According to r²SCAN ΔSCF, a Zn atom (with a share of the trapped electrons; neighbours O at 1.98, 2.12 and 2.34 Å; nearest metal Zn at 2.40 Å; 3.78 Å from the defect) at interstitial H (charge -1; as a hydroxyl; nearest metals Ga at 2.4 Å, Ga at 2.5 Å, Zn at 2.8 Å, Ga at 2.8 Å and Zn at 3.3 Å) in amorphous Ga-Zn mixed oxide with a molar Ga-to-Zn ratio of 1:2 (remark: not checked against measurements; a learned potential made the glass; it may ionize in a larger cell; metals trap two of the electrons, and in HSE06 such forms are almost never as stable as charge +1; includes a lasting rearrangement of the glass; without the cell's charged background, about 0.2 eV higher per unit of positive charge) has a core-level Zn 2p binding-energy shift (relative to its element's mean in the defect-free film) of -0.32 eV.

According to LAK ΔSCF on r²SCAN geometries, a Zn atom (neighbours O at 1.95, 1.96 and 2.04 Å; H at 1.68 Å; nearest metal Zn at 2.97 Å; 1.68 Å from the defect) at an O vacancy holding two H (charge +2; as one H on metal and a hydroxyl; the missing O was bonded to 2 In and 2 Zn; nearest metals Zn at 1.8 Å, In at 2.4 Å, In at 2.4 Å, Zn at 2.8 Å and Zn at 3.6 Å) in amorphous In-Zn mixed oxide with a molar In-to-Zn ratio of 1:5 (remark: not checked against measurements; a learned potential made the glass; without the cell's charged background, about 0.2 eV higher per unit of positive charge) has a core-level Zn 2p binding-energy shift (relative to its element's mean in the defect-free film) of 0.11 eV.

At the LAK ΔSCF on r²SCAN geometries level, the metal atom (of those within 4 Å) whose 1s level changes most at an O vacancy (charge +2) in amorphous In-Ga-Zn oxide (In:Ga:Zn = 2:1:1) (remark: not checked against measurements; a learned potential made the glass; without the cell's charged background, about 0.2 eV higher per unit of positive charge; some sites aren't minima in HSE06; most sites include a lasting rearrangement of the glass) shows a core-level Zn 2p binding-energy shift (relative to its element's mean in the defect-free film, mean over 12 sites where that is Zn) of 0.34 eV, a core-level Zn 2p binding-energy shift (relative to its element's mean in the defect-free film, lowest of 12 sites where that is Zn) of -0.12 eV, a core-level Zn 2p binding-energy shift (relative to its element's mean in the defect-free film, highest of 12 sites where that is Zn) of 1.01 eV, a core-level Zn 2p binding-energy shift (relative to its element's mean in the defect-free film, mean over the 3 sites where it's bonded to 3 O) of 0.68 eV and a core-level Zn 2p binding-energy shift (relative to its element's mean in the defect-free film, mean over the 8 sites where it's bonded to 4 O) of 0.23 eV.

At the LAK ΔSCF on r²SCAN geometries level, a Zn atom (neighbours O at 1.97, 1.98 and 2.06 Å; H at 1.62 Å; nearest metal Ga at 3.02 Å; 1.62 Å from the defect) at interstitial H (charge -1; as H on metal; nearest metals Zn at 1.6 Å, Zn at 1.7 Å, Ga at 3.2 Å, Ga at 3.2 Å and Ga at 3.5 Å) in amorphous Ga-Zn oxide (Ga:Zn = 1:1) (remark: not checked against measurements; a learned potential made the glass; usually not the lowest form at this charge; includes a lasting rearrangement of the glass; without the cell's charged background, about 0.2 eV higher per unit of positive charge) shows a core-level Zn 2p binding-energy shift (relative to its element's mean in the defect-free film) of 0.09 eV.